Computed values

compound	symmetry	method	mean Bader charge (In) [e]	mean Bader charge (Ta) [e]	mean Bader charge (S) [e]
InTa$_2$S$_6$	P$\bar{3}$m1	r²SCAN	1.34	2.18	-0.95